Simulation summary

With SevenNet-l3i5+D3(BJ) (machine-learned potential), we obtain for Cs₁₀AgAuO₄Te₂ [I4/mmm] a formation energy from the elements of -1.03 eV/atom. Calculations on Ir₂RhS₈ [P1̄] with PBEsol yield a formation energy from the elements of -0.47 eV/atom. With MACE-MPA-0 (machine-learned potential), we obtain for Ga₂Al₃BSb₅As [Cm] a formation energy from the elements of -0.04 eV/atom. Calculations on GeSeTe [I2₁2₁2₁] with PET-MAD-S 1.6 (machine-learned potential) yield a formation energy from the elements of -0.17 eV/atom. Calculations on Ir₂B₃ [P6₃/mmc] with r2SCAN+D3(BJ)-ATM yield a formation energy from the elements of -0.15 eV/atom. Calculations on Cd₃ZnTeSe₃ [Cm] with optB88-vdW (remark: doubtful: it includes the strain energy of another functional's geometry) yield a formation energy from the elements of -0.55 eV/atom. Calculations on Hf₂MoIn [P4/mmm] with r2SCAN yield a formation energy from the elements of -0.28 eV/atom. With r2SCAN, we obtain for La₂OS₂ [Cmc2₁] a formation energy from the elements of -2.99 eV/atom. Calculations on V₂RhPd₂ [I4/mmm] with vdW-DF2 (remark: doubtful: it includes the strain energy of another functional's geometry) yield a formation energy from the elements of -0.20 eV/atom. Calculations on WTi₃O₈ [Immm] with HSE06 (remark: doubtful: it includes the strain energy of another functional's geometry) yield a formation energy from the elements of -2.81 eV/atom. With HSE06, we obtain for SrZn₂F₆ [P3̄1m] a formation energy from the elements of -3.03 eV/atom. Calculations on K2TeBr4I2 [C2/m] with MACE-MPA-0 (machine-learned potential) yield a formation energy from the elements of -1.11 eV/atom. With PBEsol, we obtain for Sc₂Ag₃ [I4/mmm] a formation energy from the elements of -0.31 eV/atom. Calculations on Ca4Bi4O8ICl3 [Cm] with PBEsol yield a formation energy from the elements of -2.05 eV/atom. With LDA, we obtain for Hf6AlAs2 [P-62m] (remark: doubtful: it includes the strain energy of another functional's geometry) a formation energy from the elements of -0.65 eV/atom. With PBEsol, we obtain for Co₂Al₅ [P6₃/mmc] a formation energy from the elements of -0.46 eV/atom. When it is measured, the formation enthalpy is -70 kcal/mol (298 K). With SCAN, we obtain for digallium pentatelluride [Cmc2₁] (remark: doubtful: it includes the strain energy of another functional's geometry) a formation energy from the elements of -0.25 eV/atom. With rVV10, we obtain for a 2D slab of Ti₂ZrMoSe₈ [C2/m] (1 ML) a formation energy from the elements of -0.82 eV/atom. Calculations on HfAu₅ [Cmmm] with PBEsol yield a formation energy from the elements of -0.28 eV/atom. Calculations on Mo2IrPt5 [Amm2] with r2SCAN yield a formation energy from the elements of -0.24 eV/atom. Calculations on Ga₄AlPSb₄ [R3m] with r2SCAN+SOC (remark: doubtful: it includes the strain energy of another functional's geometry) yield a formation energy from the elements of -0.25 eV/atom. With r2SCAN, we obtain for RuNi₄ [Immm] (remark: doubtful: it includes the strain energy of another functional's geometry) a formation energy from the elements of 0.12 eV/atom. Calculations on MgCd₂STe₂ [P3m1] with HSE06 yield a formation energy from the elements of -0.77 eV/atom. With r2SCAN+D4, we obtain for BaCdOPo [P6₃mc] (remark: doubtful: it includes the strain energy of another functional's geometry) a formation energy from the elements of -1.63 eV/atom. With rev-vdW-DF2, we obtain for TiNb₄C₄ [I4/m] (remark: doubtful: it includes the strain energy of another functional's geometry) a formation energy from the elements of -0.73 eV/atom. Calculations on TiCuSn₄ [P4/mcc] with r2SCAN yield a formation energy from the elements of 0.02 eV/atom. With r2SCAN, we obtain for Cd₄ZnSe₂S₃ [P1] a formation energy from the elements of -0.80 eV/atom. Calculations on BaPtAuBiSb [P2₁/m] with r2SCAN+D3(BJ)+SOC (remark: doubtful: it includes the strain energy of another functional's geometry) yield a formation energy from the elements of -0.72 eV/atom. Calculations on Sc3Cu2Zn [P4/mmm] with AM05 yield a formation energy from the elements of -0.28 eV/atom. With r2SCAN+D3(BJ), we obtain for Bi6SeS5Te3 [Cm] a formation energy from the elements of -0.34 eV/atom. With r2SCAN-L, we obtain for Ta₂Mo [P4/nmm] (remark: doubtful: it includes the strain energy of another functional's geometry) a formation energy from the elements of -0.08 eV/atom. Calculations on Ba₃Au₃In₆SiGe₂ [Fmm2] with SOGGA (remark: doubtful: it includes the strain energy of another functional's geometry) yield a formation energy from the elements of -0.52 eV/atom.